First-principles data

Crystal; Space group; Case; Method; C–C bond length at the defect [angstrom]; net integrated spin magnetization [μ_B]
4H-SiC; P63mc; titanium at the silicon position complexed with a native carbon interstitial (Ti_{Si}–C_{i}), 4H, q = +2, Cs symmetry; r2SCAN; 1.273; 0